Computed values

crystal & system & method & remark & result \\
\hline
amorphous ternary oxide containing indium and gallium in a mole ratio of 1 to 2 & O atom (bonded to 2 Ga; to 1 In and 2 Ga without the defect; 1.37 Å from the defect) at interstitial H (charge -1; as a hydroxyl; nearest metals Ga at 2.4 Å, Ga at 2.4 Å, Ga at 2.5 Å, Ga at 2.7 Å and In at 2.9 Å) & DFT (r2SCAN) & such values missed their lab check; a learned potential made the glass; metals trap two of the electrons, and in HSE06 such forms are almost never as stable as charge +1; includes a lasting rearrangement of the glass & NQCC C_Q for ¹⁷O -4.42 MHz; EFG asymmetry parameter η 0.65 \\
amorphous ternary oxide containing indium and zinc in a mole ratio of 2 to 1 & O atom (bonded to 4 In; 2.75 Å from the defect) at an O vacancy holding one H (charge -1; as H on metal; the missing O was bonded to 4 In; nearest metals In at 1.7 Å, In at 2.4 Å, In at 2.5 Å, In at 2.5 Å and Zn at 2.8 Å) & LAK on r²SCAN geometries & such values missed their lab check; a learned potential made the glass; it may ionize in a larger cell; metals trap two of the electrons, and in HSE06 such forms are almost never as stable as charge +1; includes a lasting rearrangement of the glass & NQCC C_Q for ¹⁷O 2.52 MHz \\
amorphous 1:4:1 indium-gallium-zinc oxide & O atom (bonded to 1 In and 2 Ga at 1.84 to 2.15 Å), defect-free, melt-quenched sample 4 & HSE06 on r²SCAN geometries & such values missed their lab check; a learned potential made the glass & NQCC C_Q for ¹⁷O 5.97 MHz \\
amorphous ternary oxide containing gallium and zinc in a mole ratio of 5 to 1 & O atom (bonded to 1 Ga and 2 Zn; 2.72 Å from the defect) at an O vacancy with one H 2.9 Å away (charge -1; as H on metal; the missing O was bonded to 3 Ga; the metals nearest to the vacant site are Ga at 1.5 Å, Ga at 1.6 Å, Ga at 2.1 Å, Ga at 3.1 Å and Ga at 3.5 Å) & DFT (r2SCAN) & such values missed their lab check; a learned potential made the glass; metals trap two of the electrons & NQCC C_Q for ¹⁷O 5.45 MHz; EFG asymmetry parameter η 0.35 \\
amorphous 3:2:1 indium-gallium-zinc oxide & O atom (bonded to 2 In and 2 Zn; 3.25 Å from the defect) at an O vacancy (charge 0; the missing O was bonded to 1 In, 1 Ga and 1 Zn; nearest metals Zn at 1.5 Å, Ga at 1.7 Å, In at 2.5 Å, In at 3.1 Å and Ga at 3.4 Å) & LAK on r²SCAN geometries & such values missed their lab check; a learned potential made the glass & NQCC C_Q for ¹⁷O -1.60 MHz \\
amorphous 4:1:1 indium-gallium-zinc oxide & O atom (bonded to 5 In; 3.30 Å from the defect) at interstitial H (charge +1; as a hydroxyl; nearest metals Ga at 2.6 Å, In at 2.6 Å, In at 2.8 Å, In at 3.0 Å and In at 3.3 Å) & LAK on r²SCAN geometries & such values missed their lab check; a learned potential made the glass; the structure isn't a minimum in HSE06; includes a lasting rearrangement of the glass & NQCC C_Q for ¹⁷O 1.45 MHz \\
amorphous ternary oxide containing gallium and zinc in a mole ratio of 1 to 1 & O atom (bonded to 2 Ga and 1 Zn; to 2 Ga and 2 Zn without the defect; 2.03 Å from the defect) at an O vacancy (charge +2; the missing O was bonded to 2 Ga and 1 Zn; nearest metals Zn at 1.6 Å, Ga at 2.2 Å, Ga at 2.6 Å, Zn at 3.2 Å and Ga at 3.3 Å) & HSE06 on r²SCAN geometries & such values missed their lab check; a learned potential made the glass; includes a lasting rearrangement of the glass & NQCC C_Q for ¹⁷O 5.76 MHz \\
amorphous ternary oxide containing indium and zinc in a mole ratio of 1 to 2 & O atom (bonded to 4 Zn; 3.60 Å from the defect) at interstitial H (charge -1; as a hydroxyl; nearest metals In at 2.4 Å, Zn at 2.5 Å, Zn at 2.5 Å, In at 2.6 Å and Zn at 3.4 Å) & LAK on r²SCAN geometries & such values missed their lab check; a learned potential made the glass; it may ionize in a larger cell; metals trap two of the electrons, and in HSE06 such forms are almost never as stable as charge +1 & NQCC C_Q for ¹⁷O 2.49 MHz \\
amorphous ternary oxide containing indium and zinc in a mole ratio of 5 to 1 & O atom (bonded to 2 In and 1 Zn; 3.44 Å from the defect) at interstitial H (charge -1; as a hydroxyl; nearest metals Zn at 2.2 Å, In at 2.4 Å, In at 2.5 Å, In at 2.7 Å and In at 3.1 Å) & HSE06 on r²SCAN geometries & such values missed their lab check; a learned potential made the glass; the structure isn't a minimum in HSE06; it may ionize in a larger cell; metals trap two of the electrons, and in HSE06 such forms are almost never as stable as charge +1; includes a lasting rearrangement of the glass & NQCC C_Q for ¹⁷O 5.62 MHz \\
amorphous 1:1:4 indium-gallium-zinc oxide & O atom (bonded to 2 In and 2 Zn; 1.67 Å from the defect) at interstitial H (charge +1; as a hydroxyl; nearest metals Zn at 2.4 Å, Zn at 2.4 Å, Zn at 2.4 Å, Zn at 2.6 Å and In at 2.7 Å) & HSE06 on r²SCAN geometries & such values missed their lab check; a learned potential made the glass; includes a lasting rearrangement of the glass & NQCC C_Q for ¹⁷O -1.90 MHz \\
amorphous In-Ga oxide (In:Ga = 2:1) & O atom (bonded to 1 In and 2 Ga; 3.11 Å from the defect) at an O vacancy (charge 0; the missing O was bonded to 2 In and 1 Ga; nearest metals Ga at 1.6 Å, In at 1.9 Å, In at 2.6 Å, Ga at 3.1 Å and In at 3.6 Å) & DFT (r2SCAN) & such values missed their lab check; a learned potential made the glass & NQCC C_Q for ¹⁷O 4.68 MHz; EFG asymmetry parameter η 0.23 \\
reduced-density amorphous InGaZnO$_{4}$ (ρ = 4.75 g cm⁻³) & O atom (bonded to 1 In, 1 Ga and 1 Zn; 3.29 Å from the defect) at an O vacancy (charge 0; the missing O was bonded to 2 In and 1 Ga; nearest metals In at 1.5 Å, Ga at 1.7 Å, Zn at 2.5 Å, In at 2.7 Å and Ga at 3.0 Å) & LAK on r²SCAN geometries & such values missed their lab check; a learned potential made the glass; includes a lasting rearrangement of the glass & NQCC C_Q for ¹⁷O 4.49 MHz \\
amorphous ternary oxide containing indium and gallium in a mole ratio of 3 to 1 & O atom (bonded to 2 In and 1 Ga at 1.83 to 2.20 Å), defect-free, melt-quenched sample 6 & DFT (r2SCAN) & such values missed their lab check; a learned potential made the glass; the sign means little, as η is near 1 & NQCC C_Q for ¹⁷O -3.49 MHz; EFG asymmetry parameter η 0.92 \\
Ga$_{2}$O$_{3}$ in the amorphous phase & O atom (bonded to 3 Ga; 2.91 Å from the defect) (the higher in coupling of 2 such) at interstitial H (charge -1; as H on metal; nearest metals Ga at 1.5 Å, Ga at 2.5 Å, Ga at 2.8 Å, Ga at 3.2 Å and Ga at 3.4 Å) & DFT (r2SCAN) & such values missed their lab check; a learned potential made the glass; usually not the lowest form at this charge & NQCC C_Q for ¹⁷O 5.55 MHz; EFG asymmetry parameter η 0.32 \\
amorphous ternary oxide containing gallium and zinc in a mole ratio of 1 to 5 & O atom (bonded to 4 Zn at 1.92 to 2.00 Å) (the higher in coupling of 2 such), defect-free, melt-quenched sample 7 & HSE06 on r²SCAN geometries & such values missed their lab check; a learned potential made the glass & NQCC C_Q for ¹⁷O 4.18 MHz \\
In$_{2}$O$_{3}$ in the amorphous phase & O atom (bonded to 4 In; 3.54 Å from the defect) at an O vacancy (charge 0; the missing O was bonded to 3 In; nearest metals In at 1.8 Å, In at 2.0 Å, In at 2.6 Å, In at 3.5 Å and In at 3.8 Å) & DFT (r2SCAN) & such values missed their lab check; a learned potential made the glass; the structure isn't a minimum in HSE06 & NQCC C_Q for ¹⁷O 2.59 MHz; EFG asymmetry parameter η 0.74 \\
amorphous 3:1:1 indium-gallium-zinc oxide & O atom (bonded to 2 In and 1 Ga at 1.81 to 2.15 Å), defect-free, melt-quenched sample 5 & HSE06 on r²SCAN geometries & such values missed their lab check; a learned potential made the glass & NQCC C_Q for ¹⁷O 6.03 MHz \\
amorphous 2:1:3 indium-gallium-zinc oxide & O atom (bonded to 2 In, 1 Ga and 1 Zn; 3.33 Å from the defect) at interstitial H (charge +1; as a hydroxyl; nearest metals Zn at 2.4 Å, Zn at 2.4 Å, In at 2.5 Å, In at 2.6 Å and In at 2.7 Å) & HSE06 on r²SCAN geometries & such values missed their lab check; a learned potential made the glass & NQCC C_Q for ¹⁷O 3.21 MHz \\
amorphous 5:1:6 indium-gallium-zinc oxide & O atom (bonded to 3 In and 1 Zn; 2.59 Å from the defect) at an O vacancy with one H 2.0 Å away (charge -1; as H on metal; the missing O was bonded to 1 In, 1 Ga and 1 Zn; the metals nearest to the vacant site are Zn at 1.6 Å, Ga at 1.7 Å, In at 2.3 Å, Zn at 3.4 Å and In at 3.4 Å) & DFT (r2SCAN) & such values missed their lab check; a learned potential made the glass; it may ionize in a larger cell; metals trap two of the electrons, and in HSE06 such forms are almost never as stable as charge +1 & NQCC C_Q for ¹⁷O -3.12 MHz; EFG asymmetry parameter η 0.73 \\
amorphous 2:1:2 indium-gallium-zinc oxide & O atom (bonded to 1 In and 3 Zn; 2.78 Å from the defect) at an O vacancy holding one H (charge +1; as H on metal; the missing O was bonded to 1 Ga and 3 Zn; nearest metals Zn at 2.0 Å, Zn at 2.2 Å, Ga at 2.3 Å, Zn at 2.7 Å and Zn at 3.3 Å) & LAK on r²SCAN geometries & such values missed their lab check; a learned potential made the glass; the sign means little, as η is near 1 & NQCC C_Q for ¹⁷O -2.73 MHz \\
amorphous Ga-Zn oxide (Ga:Zn = 2:1) & O atom (bonded to 1 Ga and 2 Zn; 2.81 Å from the defect) at interstitial H (charge -1; as H on metal; nearest metals Ga at 1.6 Å, Zn at 1.8 Å, Zn at 3.0 Å, Ga at 3.4 Å and Ga at 3.4 Å) & DFT (r2SCAN) & such values missed their lab check; a learned potential made the glass; usually not the lowest form at this charge & NQCC C_Q for ¹⁷O 5.49 MHz; EFG asymmetry parameter η 0.42 \\
amorphous ternary oxide containing indium and gallium in a mole ratio of 1 to 5 & O atom (bonded to 3 Ga; 3.23 Å from the defect) at an O vacancy (charge +2; the missing O was bonded to 3 Ga; nearest metals Ga at 2.1 Å, Ga at 2.5 Å, Ga at 2.8 Å, Ga at 3.1 Å and Ga at 3.2 Å) & HSE06 on r²SCAN geometries & such values missed their lab check; a learned potential made the glass & NQCC C_Q for ¹⁷O 5.17 MHz \\
amorphous 2:3:1 indium-gallium-zinc oxide & O atom (bonded to 3 In and 1 Zn; 2.73 Å from the defect) at an O vacancy holding two H (charge 0; as two H on metals; the missing O was bonded to 1 In and 2 Ga; nearest metals Ga at 2.0 Å, In at 2.1 Å, Ga at 2.5 Å, In at 3.0 Å and Ga at 3.4 Å) & HSE06 on r²SCAN geometries & such values missed their lab check; a learned potential made the glass & NQCC C_Q for ¹⁷O -1.70 MHz \\
amorphous ternary oxide containing gallium and zinc in a mole ratio of 1 to 2 & O atom (bonded to 1 Ga and 3 Zn; 3.56 Å from the defect) at an O vacancy holding one H (charge +1; as H on metal; the missing O was bonded to 1 Ga and 3 Zn; nearest metals Ga at 1.9 Å, Zn at 2.0 Å, Zn at 2.5 Å, Zn at 2.6 Å and Zn at 3.5 Å) & DFT (r2SCAN) & such values missed their lab check; a learned potential made the glass; the sign means little, as η is near 1 & NQCC C_Q for ¹⁷O -2.57 MHz; EFG asymmetry parameter η 0.96 \\
amorphous ternary oxide containing indium and zinc in a mole ratio of 1 to 5 & O atom (bonded to 1 In and 3 Zn; 2.64 Å from the defect) at an O vacancy with one H 2.6 Å away (charge +1; as H on metal; the missing O was bonded to 1 In and 3 Zn; the metals nearest to the vacant site are Zn at 2.4 Å, Zn at 2.6 Å, Zn at 2.7 Å, In at 2.9 Å and Zn at 3.1 Å) & DFT (r2SCAN) & such values missed their lab check; a learned potential made the glass; includes a lasting rearrangement of the glass & NQCC C_Q for ¹⁷O -2.07 MHz; EFG asymmetry parameter η 0.31 \\
amorphous 1:3:6 indium-gallium-zinc oxide & O atom (bonded to 1 Ga and 3 Zn; 3.65 Å from the defect) at interstitial H (charge +1; as a hydroxyl; nearest metals Ga at 2.4 Å, Ga at 2.5 Å, Zn at 2.8 Å, In at 3.4 Å and Zn at 3.5 Å) & HSE06 on r²SCAN geometries & such values missed their lab check; a learned potential made the glass & NQCC C_Q for ¹⁷O -3.03 MHz \\